Relaxed structures from a DFT study of these cases:
- an O vacancy with added H near the interface of amorphous HfO2 on amorphous SiO2
- an O vacancy near the interface of amorphous HfO2 on amorphous SiO2

They can include metastable forms and reference structures, such as a clean host or a free molecule. Learned potentials proposed many of the starting structures, and made any amorphous part.

A periodic cell (HHf40O149Si35, charge -1), relaxed in r2SCAN:
225
Lattice="11 0 0 0 11 0 0 0 24.3671" pbc="T T T"
Si 7.953 2.387 0.108
Hf 8.025 7.341 0.174
Hf 3.293 10.784 0.166
O 1.201 3.228 0.548
O 0.722 8.755 0.54
O 6.989 1.271 0.858
Hf 4.325 7.643 0.868
O 9.264 2.816 1.007
Hf 10.587 4.601 1.134
O 1.638 0.256 1.19
O 6.245 8.012 1.232
O 9.018 8.717 1.409
Hf 10.789 10.441 1.395
O 8.73 5.811 1.469
Hf 7.245 10.084 1.477
O 3.961 0.906 1.831
O 3.401 9.273 1.867
O 8.953 0.157 1.974
Hf 2.178 2.059 2.063
O 0.691 5.837 2.251
O 3.494 6.726 2.445
O 4.186 3.399 2.494
Hf 5.65 1.968 2.647
O 0.13 1.319 2.762
O 7.381 3.012 2.943
O 5.831 10.797 2.893
O 0.225 9.149 2.984
Hf 9.24 1.881 3.09
O 9.85 4.098 3.193
Hf 7.94 4.969 3.229
Hf 1.679 7.647 3.189
O 7.567 9.171 3.328
O 1.484 3.379 3.402
Hf 9.361 8.303 3.421
Hf 3.742 10.452 3.479
Hf 4.096 5.112 3.642
O 6.044 5.538 3.598
O 2.505 0.957 3.887
Hf 0.461 4.967 4.296
O 8.422 6.678 4.312
O 8.222 0.608 4.39
O 10.998 7.104 4.373
O 2.266 5.965 4.536
O 2.794 8.749 4.452
O 5.389 1.664 4.586
Hf 6.69 10.145 4.857
Hf 1.193 1.965 5.06
O 10.084 2.293 5.113
O 4.697 10.19 5.21
O 3.993 3.877 5.271
O 9.376 9.098 5.324
O 7.713 4.434 5.403
O 6.205 8.189 5.435
O 4.554 6.298 5.536
O 0.364 0.154 5.77
O 1.399 3.881 5.779
Hf 6.634 6.241 5.751
O 10.255 5.274 5.968
Hf 9.275 0.279 6.103
Hf 4.188 8.365 6.11
Hf 9.962 7.296 6.197
Hf 4.552 2.202 6.334
Hf 9.166 3.58 6.515
Hf 2.878 5.152 6.548
O 2.535 1.614 6.595
O 7.378 10.614 6.698
O 8.192 6.85 7.04
O 0.539 8.091 7.139
O 8.475 1.806 7.152
O 3.293 7.012 7.444
O 2.825 9.688 7.42
Hf 0.873 10.117 7.364
O 5.004 0.553 7.527
O 6.044 2.874 7.543
O 0.107 3.011 7.841
O 5.184 8.762 7.842
O 3.549 3.672 7.88
O 1.333 5.562 7.884
O 6.04 5.78 7.924
O 9.875 10.367 7.877
Hf 6.882 0.974 8.248
O 8.937 4.29 8.367
Hf 1.934 2.244 8.507
Hf 1.789 7.444 8.748
O 0.969 0.494 8.844
Hf 7.945 6.035 8.919
Hf 4.161 10.312 8.941
Hf 10.96 4.604 9.08
Hf 5.257 3.979 9.207
O 9.942 6.514 9.224
Hf 5.059 7.364 9.282
O 3.454 1.241 9.461
O 6.258 10.398 9.572
O 8.55 1.117 9.684
O 3.339 8.428 9.679
O 0.56 8.927 9.663
O 4.115 5.706 9.794
O 7.078 7.607 9.757
Hf 10.219 10.865 9.912
O 6.105 2.173 10.008
O 1.47 3.523 10.062
O 7.021 4.605 10.122
O 1.259 6.253 10.356
Hf 8.105 2.89 10.62
O 9.956 3.76 10.76
O 9.236 9.24 10.787
Hf 10.552 7.561 10.903
O 4.109 3.598 10.967
Hf 7.199 9.312 10.992
O 4.074 10.521 11.214
O 10.798 1.027 11.35
O 5.271 8.271 11.292
Hf 4.229 1.642 11.367
Hf 2.806 5.165 11.432
O 8.985 6.541 11.779
Hf 0.409 2.864 11.929
O 2.386 1.501 12.237
Si 4.297 9.245 12.181
O 7.384 10.836 12.207
O 7.849 2.413 12.456
O 1.812 4.093 12.637
O 0.539 7.222 12.594
O 5.445 1.508 12.894
O 3.654 6.17 12.938
O 7.393 8.101 12.999
O 2.98 8.741 12.977
Si 7.008 1.155 13.056
Si 8.457 6.849 13.253
O 5.289 9.622 13.441
O 10.395 3.486 13.509
Si 1.814 1.015 13.668
H 0.569 1.762 13.846
O 1.343 10.489 13.822
O 7.763 5.623 14.062
Si 0.17 7.041 14.146
Si 6.285 8.573 14.142
O 9.593 7.45 14.245
Si 2.15 9.177 14.312
Si 4.299 6.152 14.398
O 5.547 7.207 14.517
O 7.404 0.899 14.609
O 4.727 4.61 14.682
O 2.882 1.408 14.792
O 0.341 5.588 14.837
O 1.123 8.099 14.91
Si 10.716 4.076 14.961
O 7.109 9.308 15.306
O 3.116 9.575 15.549
Si 7.974 5.016 15.56
O 9.254 4.069 15.668
O 3.487 6.595 15.766
Si 7.575 10.804 15.761
Si 5.186 3.953 16.094
O 6.776 4.101 16.104
O 4.764 2.412 16.242
Si 3.26 1.851 16.288
O 9.098 10.785 16.302
O 8.273 6.21 16.623
O 0.196 1.284 16.74
Si 0.629 2.885 16.802
O 2.246 2.979 16.832
O 6.648 0.191 17.024
Si 3.212 10.005 17.096
O 3.116 0.594 17.273
O 4.464 4.738 17.321
Si 4.112 6.317 17.253
Si 9.911 0.577 17.448
O 5.549 7.03 17.504
O 4.657 9.582 17.648
Si 8.717 5.897 18.147
O 2.163 9.264 18.066
O 9.032 1.759 18.152
Si 6.015 10.26 18.162
O 0.066 3.387 18.271
O 3.094 6.806 18.394
O 8.64 4.331 18.493
O 10.146 6.555 18.5
O 6.936 8.99 18.559
O 10.303 10.561 18.645
Si 6.395 7.48 18.804
Si 9.583 3.1 18.89
O 7.664 6.579 19.128
Si 2.454 8.091 19.147
O 5.798 0.165 19.473
O 1.085 7.653 19.791
Si 10.558 7.239 19.907
O 5.545 7.271 20.139
Si 9.765 10.196 20.133
O 9.733 8.59 20.267
O 3.383 8.608 20.392
O 8.275 10.754 20.388
O 9.521 2.914 20.516
Si 6.861 0.478 20.642
O 7.061 2.067 20.741
O 10.401 6.156 21.105
Si 4.448 7.691 21.214
O 10.745 10.907 21.208
Si 8.24 2.86 21.523
O 3.679 6.375 21.747
O 7.691 4.332 21.892
O 6.213 10.944 22.018
O 5.274 8.497 22.372
Si 0.334 0.352 22.639
O 0.913 1.885 22.565
O 5.116 4.333 22.579
O 0.981 7.511 22.619
Si 10.623 6.571 22.663
O 2.52 4.129 22.769
O 8.487 2.079 22.945
Si 3.769 5.193 22.869
O 1.636 10.296 22.908
Si 6.093 9.727 23.046
Si 6.619 4.664 23.076
O 9.39 7.444 23.162
Si 1.934 2.786 23.472
O 6.758 6.178 23.541
Si 1.514 8.709 23.534
O 10.757 5.312 23.678
O 3.115 8.659 23.834
O 7.486 9.338 23.764
O 10.377 0.087 23.882
O 3.099 1.764 23.955
O 6.968 3.687 24.342
O 3.883 5.944 24.285
O 5.261 10.244 24.356

A periodic cell (HHf40O149Si35, net moment 1 μB), relaxed in r2SCAN:
225
Lattice="11 0 0 0 11 0 0 0 24.3671" pbc="T T T"
O 6.89 3.666 0.136
Hf 3.238 10.815 0.132
Si 7.875 2.363 0.21
Hf 7.989 7.328 0.164
O 1.147 3.227 0.527
O 0.626 8.774 0.451
Hf 4.28 7.687 0.829
O 6.923 1.238 0.954
O 9.232 2.797 1.026
Hf 10.576 4.629 1.141
O 1.582 0.287 1.16
O 6.21 8.026 1.238
Hf 10.757 10.427 1.332
O 8.976 8.7 1.399
O 8.713 5.806 1.456
Hf 7.214 10.059 1.49
O 3.935 0.911 1.787
O 3.3 9.259 1.879
O 8.954 0.155 1.961
Hf 2.165 2.09 2.031
O 0.671 5.876 2.248
O 3.496 6.743 2.43
O 4.183 3.419 2.469
Hf 5.628 1.976 2.62
O 0.145 1.389 2.823
O 0.224 9.147 2.933
O 5.771 10.762 2.889
O 7.364 3.023 2.96
Hf 9.232 1.897 3.08
O 9.845 4.124 3.194
Hf 7.928 4.977 3.225
Hf 1.697 7.678 3.188
O 7.562 9.191 3.341
O 1.504 3.445 3.367
Hf 9.36 8.316 3.415
Hf 3.715 10.458 3.471
Hf 4.088 5.135 3.619
O 6.036 5.559 3.615
O 2.525 1.001 3.854
Hf 0.45 5.007 4.297
O 8.412 6.698 4.295
O 8.206 0.626 4.364
O 10.998 7.131 4.382
O 2.266 5.99 4.536
O 2.769 8.78 4.493
O 5.413 1.649 4.56
Hf 6.652 10.186 4.841
Hf 1.159 2.003 4.976
O 10.051 2.345 5.125
O 3.979 3.902 5.247
O 4.657 10.246 5.236
O 9.392 9.118 5.311
O 7.721 4.471 5.412
O 4.541 6.335 5.549
O 6.186 8.238 5.455
O 0.339 0.183 5.651
Hf 6.629 6.28 5.732
O 1.39 3.897 5.772
O 10.26 5.307 5.997
Hf 9.259 0.316 6.06
Hf 9.976 7.336 6.207
Hf 4.191 8.424 6.158
Hf 4.544 2.218 6.262
O 2.509 1.617 6.533
Hf 9.155 3.628 6.539
Hf 2.89 5.19 6.529
O 7.348 10.671 6.667
O 8.192 6.884 7.026
O 0.595 8.106 7.114
O 8.514 1.83 7.165
Hf 0.923 10.141 7.209
O 6.058 2.93 7.379
O 3.355 7.029 7.518
O 2.845 9.721 7.461
O 4.91 0.686 7.649
O 9.9 10.319 7.782
O 0.11 3.073 7.892
O 3.557 3.689 7.855
O 1.354 5.605 7.885
O 6.058 5.826 7.921
O 5.178 8.86 7.884
Hf 6.884 1.039 8.225
Hf 1.946 2.278 8.399
O 8.944 4.301 8.452
O 0.961 0.518 8.673
Hf 1.812 7.493 8.764
Hf 7.938 6.112 8.922
Hf 5.358 4.007 9.106
Hf 10.986 4.692 9.086
Hf 4.129 10.442 9.06
O 9.96 6.581 9.158
Hf 5.049 7.461 9.29
O 0.556 8.975 9.631
O 6.22 10.5 9.578
O 8.61 1.114 9.655
O 3.265 1.331 9.685
O 3.329 8.505 9.725
Hf 10.231 10.853 9.741
O 6.357 2.319 9.786
O 4.163 5.754 9.825
O 7.066 7.687 9.758
O 1.518 3.58 10.028
O 7.053 4.716 10.147
O 1.282 6.242 10.379
Hf 8.148 2.965 10.541
O 9.218 9.326 10.741
O 4.293 3.572 10.82
Hf 10.504 7.667 10.827
O 10.059 3.85 10.911
Hf 7.174 9.425 10.971
O 10.916 1.081 11.137
Hf 2.954 5.094 11.315
O 5.269 8.434 11.311
O 4.027 10.684 11.316
Hf 3.73 1.804 11.695
Hf 0.552 2.774 11.711
O 8.979 6.604 11.741
Si 4.281 9.381 12.235
O 7.262 10.932 12.2
O 7.798 2.482 12.383
O 2.389 3.479 12.363
O 0.506 7.526 12.504
O 2.025 1.083 12.722
O 5.313 1.676 12.849
Si 6.878 1.28 12.998
O 3.594 6.067 12.951
O 7.414 8.185 13.007
O 2.958 8.781 12.951
Si 8.427 6.887 13.212
O 5.26 9.718 13.516
O 0.352 2.707 13.897
O 7.661 5.678 13.983
Si 0.186 6.985 13.97
O 0.383 5.356 14.118
Si 6.296 8.665 14.148
Si 1.393 1.364 14.169
O 9.62 7.322 14.239
Si 2.002 9.103 14.245
Si 4.347 6.142 14.373
O 5.511 7.296 14.465
O 7.285 1.02 14.562
O 4.894 4.629 14.645
H 0.509 0.323 14.669
O 9.284 3.838 14.824
Si 10.874 3.997 14.834
O 1.216 7.809 14.904
O 2.516 1.881 15.176
Si 8.104 4.832 15.302
O 7.189 9.418 15.268
O 2.935 9.686 15.452
Si 7.62 10.946 15.703
O 3.526 6.499 15.758
Si 5.338 3.908 16.028
O 6.948 3.941 15.98
O 9.179 0.074 16.182
O 4.799 2.4 16.23
O 0.429 3.89 16.33
O 8.714 5.819 16.434
Si 3.303 1.931 16.584
Si 3.277 9.955 16.998
O 6.788 0.252 17.052
O 0.312 1.359 17.078
Si 4.161 6.235 17.238
O 3.216 0.522 17.318
O 4.668 4.698 17.277
O 4.8 9.569 17.315
Si 9.918 0.621 17.521
Si 0.866 2.848 17.501
O 5.528 7.056 17.496
O 2.47 2.913 17.567
Si 8.915 5.777 18.034
O 2.327 9.137 18.001
Si 6.064 10.231 18.055
O 9.081 1.752 18.337
O 3.1 6.63 18.385
O 10.275 6.529 18.459
O 6.977 8.966 18.488
O 8.835 4.269 18.562
O 10.163 10.431 18.583
Si 6.474 7.448 18.74
O 7.747 6.517 18.807
O 0.206 3.228 18.917
Si 2.54 7.977 19.109
Si 9.614 3.03 19.189
O 5.735 0.065 19.396
O 1.145 7.684 19.79
Si 10.626 7.213 19.887
Si 9.686 10.127 20.112
O 5.772 7.206 20.166
O 3.548 8.482 20.288
O 9.74 8.522 20.263
O 8.188 10.658 20.395
Si 6.758 0.374 20.609
O 6.932 1.967 20.761
O 9.377 2.857 20.769
O 10.438 6.115 21.069
O 10.665 10.916 21.14
Si 4.573 7.572 21.169
Si 8.025 2.767 21.647
O 3.765 6.259 21.648
O 7.495 4.243 22.004
O 6.074 10.823 21.958
O 5.266 8.366 22.42
O 0.838 1.892 22.52
Si 0.263 0.357 22.577
Si 10.597 6.549 22.635
O 0.942 7.512 22.577
O 2.408 4.147 22.73
O 4.988 4.236 22.787
O 1.57 10.311 22.833
Si 3.674 5.181 22.874
O 8.265 1.969 23.044
Si 6.038 9.657 23.048
O 9.314 7.375 23.104
Si 6.49 4.612 23.23
Si 1.851 2.792 23.432
Si 1.459 8.733 23.471
O 6.65 6.136 23.648
O 10.745 5.318 23.678
O 10.319 0.094 23.83
O 3.051 8.717 23.811
O 7.45 9.332 23.758
O 3.033 1.78 23.91
O 3.709 6.032 24.235
O 5.194 10.187 24.347

A periodic cell (HHf40O149Si35, charge +3), relaxed in r2SCAN:
225
Lattice="11 0 0 0 11 0 0 0 24.3671" pbc="T T T"
O 6.922 3.683 0.142
Hf 8.009 7.347 0.143
Si 7.918 2.387 0.208
Hf 3.242 10.76 0.166
O 1.156 3.244 0.547
O 0.744 8.683 0.486
Hf 4.338 7.64 0.842
O 6.975 1.245 0.956
O 9.265 2.814 1.055
Hf 10.601 4.626 1.106
O 1.567 0.265 1.231
O 6.252 8.042 1.284
Hf 10.768 10.332 1.251
O 8.732 5.805 1.434
O 9.024 8.709 1.396
Hf 7.24 10.063 1.48
O 3.955 0.877 1.812
O 3.309 9.235 1.855
O 9.03 0.155 1.959
Hf 2.213 2.097 2.016
O 0.686 5.881 2.247
O 3.504 6.718 2.444
O 4.215 3.382 2.47
Hf 5.666 1.95 2.607
O 0.231 9.154 2.939
O 5.791 10.769 2.888
O 0.207 1.506 2.957
O 7.383 3.021 2.959
Hf 9.261 1.897 3.065
Hf 7.934 4.968 3.139
Hf 1.673 7.663 3.11
O 9.851 4.137 3.206
O 7.596 9.226 3.345
O 1.618 3.507 3.386
Hf 9.375 8.34 3.409
Hf 3.704 10.445 3.442
Hf 4.062 5.091 3.594
O 6.029 5.535 3.584
O 2.577 1.018 3.885
Hf 0.449 5.005 4.269
O 8.381 6.697 4.277
O 8.211 0.639 4.367
O 10.979 7.123 4.363
O 2.768 8.74 4.442
O 5.487 1.645 4.587
O 2.258 5.981 4.563
Hf 6.646 10.211 4.82
Hf 1.144 1.998 4.923
O 10.025 2.346 5.177
O 4.644 10.221 5.201
O 3.966 3.895 5.285
O 9.4 9.127 5.337
O 7.667 4.452 5.419
O 6.171 8.246 5.392
O 4.56 6.304 5.537
Hf 6.631 6.3 5.591
O 0.337 0.204 5.73
O 1.338 3.857 5.823
O 10.248 5.293 5.97
Hf 4.144 8.367 6.021
Hf 9.254 0.369 6.056
Hf 4.568 2.203 6.226
Hf 9.932 7.314 6.165
O 2.538 1.624 6.545
Hf 9.104 3.666 6.509
Hf 2.824 5.179 6.494
O 7.357 10.683 6.676
O 8.15 6.82 7.024
O 0.51 8.081 7.145
O 8.503 1.856 7.22
O 2.786 9.71 7.345
Hf 0.833 10.122 7.279
O 3.236 7.034 7.416
O 4.981 0.621 7.523
O 6.039 2.921 7.494
O 5.146 8.814 7.798
O 3.524 3.738 7.92
O 9.84 10.416 7.861
O 1.318 5.531 7.995
O 5.979 5.822 8.047
O 0.145 3.045 8.134
Hf 6.89 0.991 8.193
Hf 1.961 2.29 8.324
O 9.004 4.357 8.431
Hf 1.755 7.462 8.732
O 0.999 0.517 8.762
Hf 4.076 10.323 8.822
Hf 7.948 6.083 8.908
Hf 5.301 4.068 9.057
Hf 10.948 4.684 9.237
Hf 5.077 7.457 9.225
O 9.93 6.568 9.266
O 3.405 1.305 9.452
O 6.187 10.457 9.527
O 3.307 8.475 9.639
O 0.506 9.009 9.609
O 7.086 7.703 9.735
O 8.552 1.186 9.804
O 4.052 5.82 9.824
Hf 10.223 10.899 9.795
O 6.104 2.196 9.94
O 7.058 4.592 10.129
O 1.534 3.625 10.382
O 1.24 6.282 10.434
Hf 8.012 2.906 10.779
O 9.172 9.409 10.797
O 4.191 3.625 10.863
Hf 10.475 7.737 10.873
Hf 4.46 1.656 11.049
Hf 7.132 9.411 10.952
O 9.956 3.609 11.057
Hf 2.875 5.162 11.201
O 5.25 8.354 11.239
O 3.971 10.603 11.212
O 10.952 0.9 11.403
Hf 0.559 2.615 11.836
O 8.956 6.706 11.804
O 6.851 0.057 12.088
Si 4.239 9.287 12.119
O 2.607 1.994 12.312
O 0.478 7.623 12.525
O 7.223 2.531 12.558
O 2.964 8.63 12.884
O 3.425 5.768 12.996
O 7.307 8.287 12.991
Si 6.597 1.174 13.204
O 4.875 1.398 13.243
Si 8.416 7.079 13.258
O 5.158 9.678 13.445
Si 3.231 1.314 13.647
O 0.868 3.555 13.769
O 2.5 10.919 13.912
O 7.699 5.862 14.052
Si 0.135 7.526 14.078
Si 6.142 8.611 14.148
H 1.679 3.184 14.224
O 9.535 7.748 14.233
O 5.358 7.217 14.306
Si 2.446 9.323 14.277
Si 4.28 5.986 14.364
O 7.168 0.852 14.649
O 9.496 4.082 14.566
O 0.447 6.023 14.65
O 4.987 4.547 14.658
O 1.017 8.717 14.738
O 2.882 2.284 14.895
Si 0.019 4.502 14.914
Si 8.24 4.896 15.24
O 6.984 9.313 15.343
O 3.401 9.155 15.567
O 3.438 6.316 15.722
Si 7.546 10.792 15.819
O 7.117 3.948 15.906
Si 5.503 3.932 16.081
O 9.114 10.966 16.202
O 0.481 3.968 16.336
Si 3.418 1.987 16.45
O 4.968 2.419 16.354
O 8.941 5.777 16.39
O 3.146 0.45 16.734
O 0.261 1.364 16.915
Si 3.333 9.88 17.017
O 6.756 0.2 17.148
Si 4.141 6.254 17.206
O 4.836 4.778 17.291
Si 0.87 2.804 17.409
O 2.486 2.825 17.442
O 5.417 7.237 17.383
Si 9.912 0.61 17.483
O 4.711 9.713 17.763
Si 8.94 5.783 18.012
O 2.251 9.187 17.981
O 9.101 1.767 18.299
O 3.053 6.653 18.322
Si 6.095 10.278 18.284
O 10.21 6.639 18.475
O 8.925 4.294 18.585
O 7.606 6.433 18.551
O 6.982 8.965 18.608
O 10.203 10.462 18.577
Si 6.405 7.448 18.663
O 0.275 3.148 18.857
Si 2.512 8.004 19.079
Si 9.682 3.02 19.171
O 5.843 0.183 19.57
O 1.137 7.703 19.79
Si 10.612 7.266 19.906
O 5.71 7.098 20.07
Si 9.762 10.178 20.123
O 3.542 8.48 20.248
O 9.744 8.577 20.305
O 8.305 10.78 20.47
Si 6.891 0.509 20.741
O 7.036 2.105 20.823
O 9.5 2.888 20.765
O 10.424 6.136 21.058
Si 4.587 7.585 21.118
O 10.829 10.913 21.101
Si 8.171 2.868 21.679
O 3.785 6.312 21.706
O 7.661 4.344 22.073
O 6.225 10.982 22.106
O 5.355 8.466 22.268
Si 0.356 0.331 22.563
O 0.917 1.867 22.555
Si 10.621 6.543 22.619
O 0.977 7.488 22.561
O 5.077 4.255 22.716
O 2.485 4.129 22.758
Si 3.747 5.175 22.876
O 1.656 10.28 22.894
Si 6.077 9.7 23.038
O 8.393 2.033 23.064
O 9.363 7.385 23.127
Si 6.552 4.645 23.228
Si 1.897 2.796 23.466
Si 1.544 8.665 23.471
O 10.771 5.302 23.656
O 6.64 6.172 23.678
O 10.363 0.013 23.771
O 3.136 8.64 23.795
O 7.47 9.327 23.783
O 3.037 1.789 24.055
O 3.8 5.966 24.278
O 5.203 10.166 24.35

A periodic cell (HHf40O149Si35, charge +3), relaxed in r2SCAN:
225
Lattice="11 0 0 0 11 0 0 0 24.3671" pbc="T T T"
O 6.981 3.679 0.138
Hf 8.032 7.341 0.142
Si 7.967 2.376 0.205
Hf 3.268 10.735 0.188
O 0.788 8.661 0.505
O 1.191 3.24 0.558
O 7.009 1.237 0.944
Hf 4.361 7.607 0.859
O 9.299 2.8 1.081
Hf 10.62 4.608 1.111
O 1.584 0.246 1.252
O 6.271 8.024 1.288
Hf 10.787 10.307 1.256
O 8.749 5.794 1.442
O 9.046 8.701 1.397
Hf 7.255 10.051 1.473
O 3.967 0.856 1.839
O 3.338 9.219 1.869
O 9.049 0.137 1.964
Hf 2.227 2.079 2.031
O 0.69 5.865 2.262
O 4.218 3.356 2.48
O 3.503 6.689 2.453
Hf 5.678 1.928 2.614
O 5.809 10.754 2.893
O 0.216 1.482 2.98
O 7.393 2.998 2.966
O 0.237 9.132 2.952
Hf 9.269 1.874 3.073
Hf 7.94 4.947 3.134
Hf 1.676 7.641 3.121
O 9.853 4.12 3.224
O 7.599 9.194 3.335
O 1.622 3.49 3.401
Hf 9.379 8.315 3.407
Hf 3.71 10.428 3.458
Hf 4.051 5.06 3.606
O 6.024 5.503 3.589
O 2.578 0.997 3.912
Hf 0.443 4.987 4.282
O 8.377 6.671 4.279
O 8.206 0.609 4.369
O 10.974 7.104 4.379
O 2.773 8.719 4.451
O 5.472 1.633 4.591
O 2.253 5.961 4.574
Hf 6.649 10.169 4.814
Hf 1.133 1.968 4.937
O 10.015 2.304 5.181
O 4.649 10.195 5.214
O 3.952 3.873 5.304
O 9.377 9.107 5.336
O 7.664 4.425 5.428
O 6.161 8.215 5.387
O 4.554 6.276 5.558
Hf 6.622 6.268 5.576
O 0.326 0.177 5.798
O 1.327 3.838 5.83
O 10.239 5.275 5.99
Hf 4.139 8.337 6.033
Hf 9.238 0.332 6.052
Hf 4.543 2.171 6.233
Hf 9.911 7.293 6.171
Hf 9.102 3.629 6.515
Hf 2.803 5.158 6.507
O 2.512 1.599 6.57
O 7.336 10.652 6.675
O 8.117 6.801 7.024
O 8.484 1.817 7.224
O 0.484 8.059 7.166
Hf 0.822 10.092 7.35
O 3.161 7.027 7.392
O 2.765 9.724 7.371
O 4.961 0.583 7.531
O 6.003 2.89 7.511
O 5.119 8.747 7.827
O 3.491 3.708 7.932
O 9.773 10.336 7.875
O 0.097 3.037 8.07
O 1.301 5.491 8.051
O 5.919 5.79 8.087
Hf 6.858 0.957 8.188
Hf 1.919 2.288 8.333
O 8.942 4.32 8.425
O 0.879 0.544 8.841
Hf 1.726 7.412 8.767
Hf 4.077 10.28 8.846
Hf 7.9 6.05 8.897
Hf 5.248 4.037 9.079
Hf 10.881 4.635 9.233
O 9.872 6.509 9.299
Hf 5.038 7.404 9.278
O 3.35 1.249 9.446
O 6.174 10.416 9.532
O 3.272 8.44 9.648
O 0.469 8.986 9.594
Hf 10.11 10.843 9.746
O 8.531 1.143 9.816
O 3.953 5.792 9.847
O 7.055 7.645 9.786
O 6.066 2.158 9.947
O 7.017 4.567 10.149
O 1.508 3.581 10.325
O 1.171 6.275 10.525
Hf 7.94 2.876 10.79
O 9.116 9.364 10.78
O 4.144 3.588 10.88
Hf 10.452 7.712 10.901
O 9.931 3.437 10.954
Hf 7.086 9.376 10.991
Hf 4.405 1.613 11.054
O 3.952 10.551 11.211
Hf 2.812 5.119 11.269
O 5.216 8.311 11.272
O 10.893 0.685 11.662
Hf 0.583 2.628 11.823
O 9.032 6.688 11.947
O 6.845 0.065 12.076
Si 4.224 9.261 12.159
H 0.246 0.011 12.26
O 2.568 1.903 12.272
O 7.177 2.535 12.572
O 0.401 8.01 12.552
O 3.479 5.797 12.975
O 7.315 8.292 13.03
O 2.978 8.616 12.969
Si 6.554 1.169 13.204
O 4.837 1.381 13.219
O 0.836 3.857 13.276
Si 8.449 7.12 13.374
O 5.178 9.686 13.445
Si 3.186 1.335 13.672
O 2.454 10.922 13.909
Si 0.132 7.655 14.098
O 7.729 5.936 14.2
Si 6.141 8.619 14.187
O 5.355 7.233 14.342
O 9.536 7.858 14.335
O 9.526 4.098 14.392
Si 4.291 5.987 14.371
Si 2.481 9.345 14.355
O 0.444 6.109 14.473
O 7.131 0.849 14.644
Si 0.099 4.533 14.587
O 5.014 4.559 14.66
O 2.913 2.29 14.906
O 1.066 8.743 14.857
Si 8.327 4.827 15.234
O 6.967 9.331 15.383
O 3.479 9.244 15.616
O 3.404 6.312 15.7
Si 7.519 10.821 15.84
O 7.156 3.906 15.875
O 0.604 3.927 15.972
Si 5.54 3.955 16.086
O 9.084 0.009 16.218
O 4.946 2.475 16.424
O 9.141 5.534 16.427
Si 3.386 2.037 16.463
O 3.057 0.507 16.79
O 0.21 1.447 16.878
Si 3.314 9.948 17.078
O 6.724 0.261 17.152
Si 0.825 2.93 17.226
Si 4.086 6.278 17.192
O 4.936 4.885 17.271
O 2.435 2.904 17.422
O 5.212 7.42 17.417
Si 9.885 0.698 17.478
O 4.645 9.893 17.91
Si 8.879 5.788 18
O 2.248 9.137 17.966
O 7.506 6.561 18.133
O 9.059 1.867 18.266
O 2.956 6.561 18.306
Si 6.079 10.388 18.333
O 10.11 6.664 18.522
O 0.13 3.444 18.587
Si 6.345 7.531 18.582
O 6.93 9.044 18.626
O 10.201 10.567 18.588
O 8.691 4.405 18.796
Si 9.621 3.14 19.121
Si 2.493 7.944 19.057
O 5.903 0.307 19.616
O 1.116 7.7 19.791
Si 10.584 7.29 19.922
O 5.8 7.074 20.035
Si 9.795 10.229 20.13
O 3.57 8.392 20.197
O 9.75 8.627 20.305
O 8.354 10.839 20.517
O 9.601 2.901 20.728
Si 6.95 0.578 20.793
O 7.114 2.169 20.882
O 10.413 6.163 21.08
Si 4.653 7.554 21.075
O 10.895 10.914 21.109
Si 8.299 2.905 21.689
O 3.877 6.285 21.706
O 6.278 0.023 22.145
O 7.787 4.378 22.104
O 5.389 8.498 22.203
Si 0.405 0.319 22.576
O 0.967 1.854 22.578
Si 10.652 6.542 22.637
O 1.024 7.462 22.577
O 5.159 4.23 22.698
O 2.557 4.105 22.77
Si 3.827 5.147 22.872
O 1.701 10.261 22.918
Si 6.101 9.705 23.023
O 8.508 2.058 23.073
Si 6.627 4.64 23.217
O 9.419 7.405 23.166
Si 1.948 2.786 23.485
Si 1.586 8.641 23.486
O 10.792 5.289 23.663
O 6.677 6.17 23.663
O 3.178 8.608 23.81
O 7.484 9.31 23.782
O 10.404 10.991 23.776
O 3.071 1.773 24.092
O 3.87 5.931 24.281
O 5.228 10.156 24.344
